First-principles data

Q: What does PET-OMat-S (machine-learned potential) give for a Se-on-S substitution (Se_S) in ZrPS in C2/m, monoclinic (1 in 10)?
A: The substitution energy is 0.53 eV.

Q: What does HSE06 hybrid DFT give for F substituting for O in Zn2BiSbO6 in R-3 (1 in 18)?
A: The substitution energy is 0.33 eV.

Task: estimate the r2SCAN meta-GGA result for a Ti-on-Nb substitution (Ti_Nb) in Ta2NbW5 intermetallic in P-4m2, tetragonal (1 in 4).
Answer: substitution energy 0.11 eV

Task: estimate the vdW-DF result for a Cl-on-S substitution (Cl_S) (site 2 of 3) in ordered PbS0.5Se0.5 in Pm, monoclinic (1 in 6) (remark: doubtful: it includes the strain energy of another functional's geometry).
Answer: substitution energy -0.36 eV

Task: estimate the DFT (PBEsol) result for an Ir-on-Co substitution (Ir_Co) in cobalt gallium germanide (CoGaGe) in Pnma, orthorhombic (1 in 8).
Answer: substitution energy 0.20 eV

Q: What does r2SCAN+rVV10+SOC give for a W-on-Mo substitution (W_Mo) in MoPd6Zn intermetallic in P4/mmm, tetragonal (1 in 4)?
A: The substitution energy is 0.00 eV.

Task: estimate the r2SCAN meta-GGA result for C substituting for N in Sr3IrN3 in P63/m (1 in 12).
Answer: substitution energy 1.36 eV

Q: What does r2SCAN meta-GGA give for a Fe-on-Mn substitution (Fe_Mn) in MnGa12 intermetallic in Im-3, cubic (1 in 4)?
A: The substitution energy is 0.48 eV.

Task: estimate the HSE06 hybrid DFT result for Sn substituting for Al in InAlPAs in I212121 (1 in 8) (remark: doubtful: it includes the strain energy of another functional's geometry).
Answer: substitution energy 2.35 eV

Q: What does HSE06 hybrid DFT give for a P-on-Se substitution (P_Se) (site 1 of 3) in La8Ge3Se5 in R-3m, rhombohedral (1 in 10)?
A: The substitution energy is 0.94 eV.

Q: What does HSE06 hybrid DFT give for a Co-on-Cr substitution (Co_Cr) in sodium chromium selenide (NaCrSe2) in P-3m1, trigonal (1 in 9)?
A: The substitution energy is 1.65 eV.

Q: What does DFT (PBEsol) give for a Ge-on-Si substitution (Ge_Si) in Zn2SnSiN4 in Pmn21, orthorhombic (1 in 4)?
A: The substitution energy is 2.37 eV.

Q: What does HSE06 hybrid DFT give for a Bi-on-Pb substitution (Bi_Pb) (site 2 of 2) in lead cadmium telluride (Pb4CdTe5) in C2/m, monoclinic (1 in 12) (remark: doubtful: it includes the strain energy of another functional's geometry)?
A: The substitution energy is 0.99 eV.

Task: estimate the r2SCAN meta-GGA result for a Pt-on-Pd substitution (Pt_Pd) in yttrium palladium germanide (YPdGe2) in C2/m, monoclinic (1 in 8) (remark: doubtful: the cells may differ in a second way, such as a distortion that only some of them made, so their differences needn't come from the stated change).
Answer: substitution energy -0.56 eV

Task: estimate the r2SCAN+D3(BJ)-ATM result for a N-on-S substitution (N_S) (site 6 of 7) in MgZn7S7Se in P3m1, trigonal (1 in 21).
Answer: substitution energy 3.74 eV

Q: What does MACE-MPA-0 (machine-learned potential) give for a Ca-on-Ba substitution (Ca_Ba) (8-fold site) in monoclinic Ba2TiO4 (1 in 8)?
A: The substitution energy is 0.17 eV.

Q: What does DFT (PBEsol) give for In substituting for Mg (site 1 of 2) in high-pressure clinoenstatite (MgSiO3) in C2/c (1 in 12)?
A: The substitution energy is 5.56 eV.

Q: What does SG4 give for a Hf-on-Ta substitution (Hf_Ta) (site 3 of 3) in ordered TaW0.8Mo0.2 in P4/mmm, tetragonal (1 in 20) (remark: doubtful: it includes the strain energy of another functional's geometry)?
A: The substitution energy is 0.57 eV.

Task: estimate the r2SCAN meta-GGA result for a Te-on-Cl substitution (Te_Cl) in Sr3SiCl2 in C2/m, monoclinic (1 in 10).
Answer: substitution energy 0.75 eV

Task: estimate the PET-MAD-S 1.6 (machine-learned potential) result for a C-on-B substitution (C_B) in BaAg2BSe4 in I-42m, tetragonal (1 in 4).
Answer: substitution energy 2.02 eV

Q: What does r2SCAN meta-GGA give for a Cu-on-Ag substitution (Cu_Ag) (site 2 of 2) in silver tin selenide (Ag3SnSe4) in I-42m, tetragonal (1 in 12)?
A: The substitution energy is -0.30 eV.

Task: estimate the DFT (PBEsol) result for a Mn-on-W substitution (Mn_W) (next to 6 Mo and 2 W) in W5Mo7 intermetallic in C2/m, monoclinic (1 in 15).
Answer: substitution energy 0.61 eV

Q: What does r2SCAN meta-GGA give for a Cd-on-Al substitution (Cd_Al) in NbCo4Al intermetallic in F-43m, cubic (1 in 4)?
A: The substitution energy is 1.28 eV.

Q: What does r2SCAN+rVV10 give for Nb substituting for Zr in Zr3Ta2Ge3 in P63/mcm (1 in 12) (remark: doubtful: it includes the strain energy of another functional's geometry)?
A: The substitution energy is 0.95 eV.

Task: estimate the r2SCAN meta-GGA result for a Mo-on-Zn substitution (Mo_Zn) in zinc telluride (ZnTe) in P6422, hexagonal (1 in 12) (remark: doubtful).
Answer: substitution energy 2.40 eV

Q: What does HSE06 hybrid DFT give for F substituting for O (4-fold site) in Ba2CaMoO6 in C2/m (1 in 18) (remark: doubtful: it includes the strain energy of another functional's geometry)?
A: The substitution energy is -0.70 eV.

Task: estimate the TM result for a Tl-on-In substitution (Tl_In) (site 2 of 3) in indium gallium aluminum antimonide (In2GaAlSb4) in P-4m2, tetragonal (1 in 8) (remark: doubtful: it includes the strain energy of another functional's geometry).
Answer: substitution energy 0.61 eV

Task: estimate the N12 result for B substituting for C in KC in I41/acd (1 in 16) (remark: doubtful: it includes the strain energy of another functional's geometry).
Answer: substitution energy 2.56 eV

Q: What does r2SCAN meta-GGA give for a Ni-on-Cu substitution (Ni_Cu) in ZrCuGeAs in P4/nmm, tetragonal (1 in 8)?
A: The substitution energy is -0.40 eV.

Task: estimate the rVV10 result for an In-on-Cr substitution (In_Cr) in vanadium chromium sulfide (V2CrS6) in P-1, triclinic (1 in 4) (remark: doubtful).
Answer: substitution energy 1.47 eV

Q: What does HSE06 hybrid DFT give for a Li-on-Ca substitution (Li_Ca) (6-fold site) in calcium iridium oxide (Ca5Ir3O12) in P-62m, hexagonal (1 in 10)?
A: The substitution energy is 4.06 eV.

Task: estimate the DFT (PBEsol) result for a Se-on-I substitution (Se_I) (site 2 of 4) in cadmium iodide (CdI3) in C2, monoclinic (1 in 36).
Answer: substitution energy 1.57 eV